DFT results

Compound  Case  Method  Remark  Distance from the F solute to the nearest Ta atom [Å]  Distance from the F solute to the nearest Al atom [Å]  Distance from the F solute to the nearest N atom [Å]  Bader charge on the F solute atom [e]  V$_{Voronoi}$ of the F solute [Å3]
interstitial fluorine at the coincidence boundary between RuAl(110) and the Ta-terminated (0001) surface of WC-type TaN  most favorable segregation site, 1 solute per 1.51 nm², supercell with 6:10 surface cells, rotation angle 24.7°, in-plane strains in TaN of 1.6% and -0.5%  r2SCAN  an idealized interface, with no sites tried inside the TaN  2.00  2.37  2.51  -0.84  10.9